Calculated properties

## Rb3Tl2NpSe6 (space group C2/m), 237Np Mössbauer spectrum
r²SCAN+rVV10 results
Np isomer shift relative to NpAl₂: -3 mm/s

## Er1 H3 O3 (space group P6₃/m, #176)
r²SCAN shifted to the HSE06 gap results
ordinary refractive index at 589 nm: 1.74
refractive index n in the crystallographic c direction at λ = 589 nm: 1.76

## Bi3 Ca5 O1 (space group I4/mcm, #140)
r²SCAN+rVV10 results
volume-normalised absorption cross-section of a small spherical particle in water over 400–700 nm: 7.3 μm²/μm³
volume-normalised absorption cross-section of a small spherical particle in water over 700–1350 nm: 3.4 μm²/μm³

## Ag2 Ga4 La3 (space group C2/m, #12)
r²SCAN results
calculated bandgap energy: 0.0 eV

## Cu1 O4 Ru1 (space group Pnc2, #30)
r²SCAN+U results
atomic volume: 10 Å3/atom

## Ag5 In2 Sr1 (space group Immm, #71)
r²SCAN results
volume-normalised absorption cross-section of a small spherical particle in water over 400–700 nm: 27 μm²/μm³
volume-normalised absorption cross-section of a small spherical particle in water over 700–1350 nm: 3.3 μm²/μm³

## CuNb2O6 (space group P-1)
r²SCAN results
stiffness matrix element C44: 68.2 GPa
stiffness matrix element C55: 49.8 GPa
stiffness matrix element C66: 48.5 GPa
stiffness matrix element C14: -8.2 GPa
stiffness matrix element C15: -36.8 GPa
stiffness matrix element C16: 14.8 GPa

## Hf2 N1 Nb1 Ti1 (space group P4/mmm, #123)
r²SCAN results
D(E_F): 0.57 per eV per atom

## Ca2 Ni1 Zn2 (space group Ibam, #72)
r²SCAN results
(ρλ)_max (worst transport axis): 49.9 ×10⁻¹⁶ Ω m²

## Ca1 Co2 Ga1 (space group P6₃/mmc, #194)
r²SCAN results
hyperbolic window width: 0.64 eV
interband ε_2 averaged over 800–2500 nm: 13

## C2 N3 O1 Ti6 (space group C2/m, #12)
r²SCAN results
volume-normalised absorption cross-section of a small spherical particle in water over 400–700 nm: 28 μm²/μm³
volume-normalised absorption cross-section of a small spherical particle in water over 700–1350 nm: 4.7 μm²/μm³

## Li2Cu2ZrS4 (space group C2/m)
r²SCAN + SOC results
r2SCAN band gap with spin-orbit coupling: 0.32 eV

## Cr1 Nb6 V1 (space group I4/mmm, #139)
r²SCAN results
hyperbolic window width: 0.00 eV
interband ε_2 averaged over 800–2500 nm: 66

## Al1 Cu5 Zn2 (space group I4/mmm, #139)
r²SCAN results
compression modulus: 143 GPa

## Hf2Co2Sn (space group Cmmm)
r²SCAN results
average cobalt spin moment with its induced spin polarisation included: 0.54 μ_B

## Am1 Ba3 O9 Sc2 (space group P3̄m1, #164)
r²SCAN results
E_hull: 0.0 meV per atom
atomization energy per atom: 6.00 eV/atom
D_calc: 6.67 g/cm³
formation energy with SOC: -3.252 eV/atom